Simulation summary

1. ThCr2Si2-type YIr₂Si₂, pressurized to 3 GPa: WC electronic DOS in a window of about ±0.2 eV centered on the Fermi energy 0.336 states/eV per atom
2. rock-salt tin antimonide (No. 225): LDA electronic DOS in a window of about ±0.2 eV centered on the Fermi energy 0.412 states/eV per atom, average vF 14.16 10⁵ m/s, Voigt–Reuss–Hill shear modulus 30.02 GPa, E_Hill 77.35 GPa, elastic tensor component C11 142.5 GPa, elastic tensor component C12 20.05 GPa
3. ordered Hf₀.₂₅Ti₀.₇₅Si₀.₇₅Ge₀.₂₅ (No. 6): optB86b-vdW electronic DOS in a window of about ±0.2 eV centered on the Fermi energy 0.287 states/eV per atom
4. HfMo₄CN₄ (No. 44): SCAN electronic DOS in a window of about ±0.2 eV centered on the Fermi energy 0.464 states/eV per atom
5. PdNiGeSi (P4mm): rSCAN electronic DOS in a window of about ±0.2 eV centered on the Fermi energy 0.272 states/eV per atom, average vF 6.931 10⁵ m/s
6. NbSSe, sheet, -1.5% biaxial strain in its plane: r2SCAN electronic DOS in a window of about ±0.2 eV centered on the Fermi energy 0.848 states/eV per atom
7. ThNi₂H₂ (No. 191): r2SCAN electronic DOS in a window of about ±0.2 eV centered on the Fermi energy 0.517 states/eV per atom
8. hexagonal FeTe (P63/mmc): r2SCAN electronic DOS in a window of about ±0.2 eV centered on the Fermi energy 0.844 states/eV per atom, average vF 3.391 10⁵ m/s, spin polarization ratio near the Fermi energy -45.82 %, largest atomic spin magnetic moment 2.543 Bohr magnetons; vs expt.: FeTe (P4/nmm): ordered moment = 2 μB (for Fe, approximate, slightly off-stoichiometric)
9. Mg (elemental magnesium) (No. 225): r2SCAN+D4 electronic DOS in a window of about ±0.2 eV centered on the Fermi energy 0.438 states/eV per atom, average vF 11.53 10⁵ m/s, Voigt–Reuss–Hill shear modulus 16.16 GPa, E_Hill 42.66 GPa, elastic tensor component C11 47.79 GPa, elastic tensor component C12 35.27 GPa; vs expt.: Mg (A3, P63/mmc): shear modulus = 17.3 GPa (298 K); Mg (P63/mmc): Young's modulus = 44.7 GPa
10. Cu₂AsBr (No. 156), uniaxial ε_[11-20] = +3%, ε⊥ = 0: PBEsol electronic DOS in a window of about ±0.2 eV centered on the Fermi energy 0.361 states/eV per atom, average vF 5.024 10⁵ m/s, strain energy Es 3.042 meV/atom, tension-positive uniaxial stress 1.647 GPa
11. V₃PdCu₃Mg (No. 99), under biaxial strain of -2.4% in the (001) plane: PBEsol (remark: doubtful: the average over energy may be far from the value at the Fermi level itself, and can even change the other way) electronic DOS in a window of about ±0.2 eV centered on the Fermi energy 0.623 states/eV per atom
12. Mo₂PtAg (No. 25), uniaxial [001] strain of +2%: LDA electronic DOS in a window of about ±0.2 eV centered on the Fermi energy 0.583 states/eV per atom, average vF 3.858 10⁵ m/s, strain energy Es 5.998 meV/atom, tension-positive uniaxial stress 6.191 GPa